First-principles data

Compound	Symmetry	Case	Functional	Remark	Result
Zr₈LiPdAg₂	#139	[100], [001] shear strain component = +3%	DFT-HSE06	-	electronic density of states near the Fermi level (within about 0.4 eV) 0.480 states/eV per atom; ΔE vs. the undeformed cell 3.316 meV/atom; shear stress 1.740 GPa
CaCuF6	R-3	+1.6% biaxial strain in the (0001) plane, other dimensions held	SevenNet-l3i5 (machine-learned potential)	without LO-TO splitting	highest Γ-point phonon frequency 476 cm⁻¹
Ta₂W₂Cu	#12	-	DFT-r2SCAN	-	average distance from the Cu site to its 8 nearest neighbors 2.765 angstrom
ZnTeO₄	#13	-	optB88-vdW	-	calculated min. direct gap 1.388 eV